compound	space group	system	functional	remark	result
Pd5InAs	P4/mmm	Sb substituting for As (Sb_{As}), 1 in 4	DFT-PBE	-	lattice constant a 4.073 Å; lattice constant c 7.132 Å; mean distance from the doped site to its 8 nearest neighbours 2.612 Å; change in volume per atom 1.795 %
(010)-oriented ferroelectric NaNO2 surface	-	10.8 Å film	DFT-r2SCAN	-	surface energy 0.44 J/m²
Ni3Sn	P63/mmc	(0001) surface, 6.3 Å film	DFT (LDA)	-	surface energy 1.81 J/m²
Ge2BiSbTe2Se3	Cm	-	MACE-MPA-0 (machine-learned potential)	doubtful: the cell and its end members may not have kept one structure	energy of mixing from Ge2BiSbTe5 and Ge2BiSbSe5 in the Cm structure 4.844 meV/atom
PbSnCl4	Pmn21	-	DFT-PBE	doubtful	lattice constant c 9.752 Å
cubic Y2O3	-	neutral Li in an interstitial position (Li_{i}), 40-atom cell	WC	-	net spin moment of the cell 0.926 μB; largest spin moment on one atom 0.074 μB
(001)-oriented B20 RhSn surface	-	10.2 Å film	DFT-r2SCAN	-	density of states within about 0.2 eV of the Fermi level 0.492 states/eV per atom
(11-20)-oriented Nb2CN surface	R-3m	4.7 Å film	DFT-PBEsol	-	density of states within about 0.2 eV of the Fermi level 0.583 states/eV per atom
CdI2-type MgI2	P-3m1	sheet, 2 layers	HSE06+D3(BJ)	-	electron affinity 2.46 eV
rutile VO2	P42/mnm	-	DFT-PBE	-	density of states within about 0.4 eV of the Fermi level 0.541 states/eV per atom; spin polarisation near the Fermi level 85.02 %; largest spin moment on one atom 0.833 μB
Zr2As3Se	P4mm	neutral As vacancy (V_{As}) (8-fold site), 24-atom cell	optB88-vdW	-	density of states within about 0.4 eV of the Fermi level 0.268 states/eV per atom
NiCo2SiGe	P-6m2	(11-20) surface, 3.8 Å film	vdW-DF	-	density of states within about 0.2 eV of the Fermi level 1.008 states/eV per atom
(110)-oriented AuAgZn2 surface	Fm-3m	4.4 Å film	PET-OMAD-S (machine-learned potential)	-	surface energy 0.92 J/m²
YSc3In2N6	Pmm2	neutral Sc on the In site (Sc_{In}) (site 2 of 2), 24-atom cell	DFT-PBEsol	-	mean outward shift of the defect site's first shell of neighbours -0.059 Å; largest shift of a host atom 0.086 Å
(110)-oriented TiN surface	-	10.4 Å film	DFT-PBEsol	-	surface energy 3.00 J/m²
ordered RbO3I0.5Br0.5	R3m	-	PBEsol+D3(BJ)	-	volume 16.8 Å³ per atom